DFT results

| crystal | case | functional | remark | isotropic ⁹¹Zr hyperfine coupling a [MHz] |
|---|---|---|---|---|
| monoclinic zirconium oxide | N<sub>O</sub>–C<sub>O</sub>, charge +2, spin 1/2, on the O site with 3 Zr at a mean 2.09 Å and the O site with 3 Zr at a mean 2.09 Å, about C1 symmetry, nucleus: Zr with 6 O at 2.04 to 2.29 Å and 1 C at 2.41 Å, 2.41 Å from the atom with the most spin | HSE06 | hardly checked against measurements for such a metal; much of the isotropic part may be the PAW potential's error; the isotropic part is numerically unsure by about 3 MHz; the orbital term is left out, and may be large; the isotropic part lacks core polarization | -23.6 |